Simulation summary

With r2SCAN meta-GGA, we obtain for the Ni₆Au₁₁Ge₇ (001) surface (P2₁) (spin-paired calculation) a work function of 4.96 eV.
With r2SCAN+rVV10, we obtain for K2AsP2 (Fmmm) a formation energy from the elements of -0.54 eV per atom.